Cd2Mg4SeTe5 (space group P1) | r2SCAN | mean electron effective mass 0.18 electron masses
barium tin sulfide (Ba2SnS3) (space group C2/c) | AK13 | mean electron effective mass 1.20 electron masses
Li2InAlSe4 (space group I-4) | WC | mean electron effective mass 0.26 electron masses
C4CuGaP4 (space group P-43m) | GAM | mean electron effective mass 1.44 electron masses
AsB5N2P2 (space group I-4m2) | GFN1-xTB (tight binding) | mean electron effective mass 0.41 electron masses
calcium oxide (CaO3) (space group Aea2) | PBEsol | mean electron effective mass 1.41 electron masses
Ra4SrO5 (space group I4/m) | PBEsol (remark: doubtful) | mean electron effective mass 0.51 electron masses
strontium palladium fluoride (SrPdF6) (space group Fm-3m) | HSEsol (remark: doubtful) | mean electron effective mass 1.50 electron masses
AgAsSc2Se2 (space group I-4m2) | HSE06 | mean electron effective mass 1.03 electron masses
B2CdO6Si (space group R-3) | TASK | mean electron effective mass 0.63 electron masses
CsLiCdO2 (space group C2/m) | HSE06 | mean electron effective mass 0.35 electron masses
sodium copper vanadium selenide (NaCu2VSe4) (space group P-42m) | HISS+SOC (remark: doubtful) | mean electron effective mass 1.54 electron masses
H6S2IBr (space group R3m) | r²SCAN-L (remark: doubtful) | mean electron effective mass 0.75 electron masses
thallium lithium calcium oxide (TlLiCa3O4) (space group Cm) | PBEsol | mean electron effective mass 0.83 electron masses
Br2Cl2In2Se (space group Fmmm) | SCAN+rVV10 | mean electron effective mass 0.62 electron masses
ordered MgS0.25Te0.75 (space group Pmn21) | SCAN+rVV10 | mean electron effective mass 0.22 electron masses
Pt2SSe5Zr (space group Cm) | r²SCAN+rVV10 | mean electron effective mass 0.63 electron masses
GeMgN2 (space group I-42d) | PBEsol | mean electron effective mass 0.23 electron masses
sodium copper rhodium chloride (Na2CuRhCl6) (space group R3) | mBEEF | mean electron effective mass 2.30 electron masses
AsPSnZn (space group R3m) | rSCAN (remark: doubtful: the gap is so narrow that the bands may be inverted) | mean electron effective mass 0.05 electron masses
K3RbAg2Sb2 (space group Pm) | r²SCAN+D4 | mean electron effective mass 0.39 electron masses
ordered Cs0.4Li0.6I (space group C2/m) | optB88-vdW | mean electron effective mass 0.31 electron masses
Na2Rb2S3SeZr (space group P1) | PBEsol | mean electron effective mass 0.57 electron masses
sodium magnesium iridium hydride (NaMgIrH6) (space group F-43m) | PBEsol | mean electron effective mass 0.49 electron masses